According to PBEsol, orthorhombic HfSrO<sub>3</sub> in Pnma, #62 (+3.6% biaxial (001) strain at constant perpendicular cell length) (remark: doubtful) has a strain energy of 37.38 meV atom⁻¹.

At the PET-OMAD-S (machine-learned potential) level, HfZr2TaO8 in P-4m2 (-2% biaxial strain in the (100) plane) shows a strain energy of 9.570 meV atom⁻¹ and a direction-averaged in-plane stress σ<sub>ip</sub> (positive for tension) of -7.106 GPa.

At the PBE level, orthorhombic W<sub>3</sub>O<sub>8</sub> in Cmmm, #65 ((001)-plane biaxial strain: +1.5%) shows a strain energy of 10.40 meV atom⁻¹ and a direction-averaged in-plane stress σ<sub>ip</sub> (positive for tension) of 9.391 GPa.

At the PBE level, monoclinic GeSi<sub>2</sub>N<sub>4</sub> in P2<sub>1</sub>/m, #11 ((100)-plane biaxial strain: -0.5%) shows a strain energy of 0.810 meV atom⁻¹ and a direction-averaged in-plane stress σ<sub>ip</sub> (positive for tension) of -2.167 GPa.

At the PET-OMat-S (machine-learned potential) level, orthorhombic TiZr<sub>2</sub>HfN<sub>4</sub> in Pmm2, #25 (uniaxial strain ∥ [100]: +2%, transverse dimensions constant) shows a strain energy of 6.168 meV atom⁻¹ and a uniaxial tensile stress (negative in compression) of 8.391 GPa.

At the PBE level, cubic Te in Pm-3m, #221 ((001)-plane biaxial strain: +1%) (remark: doubtful) shows a strain energy of 2.062 meV atom⁻¹.

At the PBE level, trigonal Sn<sub>2</sub>K<sub>2</sub>AsSb in P3m1, #156 (uniaxial [1-100] strain of +1%) shows a strain energy of 0.401 meV atom⁻¹ and a uniaxial tensile stress (negative in compression) of 0.368 GPa.

According to SevenNet-0 (machine-learned potential), monoclinic TiCr<sub>2</sub>S<sub>4</sub> in C2/m, #12 (uniaxial [001] strain of +2%) has a strain energy of 2.050 meV atom⁻¹ and a uniaxial tensile stress (negative in compression) of 1.930 GPa.

At the r2SCAN level, a 2D form of Sn<sub>2</sub>HfS<sub>5</sub>Se (biaxial strain ε<sub>∥</sub> = +0.75%) shows a strain energy of 1.153 meV atom⁻¹ and an avg. in-plane σ<sub>2D</sub> (tension > 0) of 0.680 N/m.

At the PBE level, trigonal Zn<sub>2</sub>CdO<sub>3</sub> in P3m1, #156 (+2% biaxial (0001) strain at constant perpendicular cell length) (remark: doubtful) shows a strain energy of 7.466 meV atom⁻¹.

According to MACE-MPA-0 (machine-learned potential), rhombohedral Ti<sub>2</sub>WHf<sub>2</sub>C<sub>5</sub> in R3m, #160 (uniaxial [1-100] strain of +0.75%) has a strain energy of 0.814 meV atom⁻¹ and a uniaxial tensile stress (negative in compression) of 3.099 GPa.

At the PBEsol level, a 2D form of NbBiSn<sub>2</sub>O<sub>6</sub> (biaxial strain ε<sub>∥</sub> = +3.2%) shows a strain energy of 19.25 meV atom⁻¹ and an avg. in-plane σ<sub>2D</sub> (tension > 0) of 3.552 N/m.

At the MEAM (force field) level, rock salt NbC ((111)-plane biaxial strain: -1.5%) shows a strain energy of 10.54 meV atom⁻¹ and a direction-averaged in-plane stress σ<sub>ip</sub> (positive for tension) of -9.626 GPa.

At the r2SCAN level, tetragonal Ba<sub>4</sub>KSb<sub>3</sub>O in I4/mcm, #140 (-2.25% biaxial (010) strain at constant perpendicular cell length) shows a strain energy of 8.077 meV atom⁻¹ and a direction-averaged in-plane stress σ<sub>ip</sub> (positive for tension) of -1.659 GPa.

According to PET-OMAD-S (machine-learned potential), Lu2CoAl8 in P4/mmm (+2.25% shear strain between [100] and [001]) has a strain energy of 1.717 meV atom⁻¹ and a shear stress component of 1.431 GPa.

According to PBEsol, β-V<sub>2</sub>Zn<sub>2</sub>O<sub>7</sub> in C2/m, #12 (uniaxial [100] strain of -1.2%) has a strain energy of 0.468 meV atom⁻¹ and a uniaxial tensile stress (negative in compression) of -0.836 GPa.